First-principles data

r2SCAN+rVV10 predicts that Sn2Pb2S2TeSe in No. 6 (ε_[100] = -1.2%, uniaxial) has a lowest optical phonon at the zone centre (negative if imaginary) of 26.23 cm⁻¹. r²SCAN predicts that CdIn2SiO6 in No. 146 (+2.25% biaxial strain parallel to (0001)) has a lowest optical phonon at the zone centre (negative if imaginary) of 97.21 cm⁻¹, a mean electronic relative permittivity of 4.349, a long-wavelength refractive index (mean over directions) of 2.086 and a birefringence (extraordinary less ordinary index) of -0.083. GGA-PBEsol gives CsKRb2Te2 in P-3m1 a lowest optical phonon at the zone centre (negative if imaginary) of 40.43 cm⁻¹, a mean electronic relative permittivity of 4.574 and a long-wavelength refractive index (mean over directions) of 2.139. GGA-PBEsol gives InAl2PAs2 in No. 119 (ε_[110] = -3%, uniaxial) a lowest optical phonon at the zone centre (negative if imaginary) of 59.99 cm⁻¹, a mean lattice thermal conductivity at 300 K of 15.96 W/(m K), a lattice thermal conductivity across the c axis at 300 K of 18.67 W/(m K) and a mean lattice thermal conductivity at 300 K with a single isotope of each element of 15.98 W/(m K). r²SCAN predicts that Ca2SiSe5 in No. 8 has a lowest optical phonon at the zone centre (negative if imaginary) of 54.94 cm⁻¹. vdW-DF2 gives GaAl3N2P2 in No. 156 (+4.5% biaxial strain parallel to (0001)) a lowest optical phonon at the zone centre (negative if imaginary) of 91.92 cm⁻¹. GGA-PBEsol gives CaInVF6 in No. 149 (ε_[0001] = -0.75%, uniaxial) a lowest optical phonon at the zone centre (negative if imaginary) of 45.48 cm⁻¹. HSE predicts that Cs3Au2I in No. 71 (at the lattice parameters of Cs3Au2Br) has a lowest optical phonon at the zone centre (negative if imaginary) of 25.43 cm⁻¹.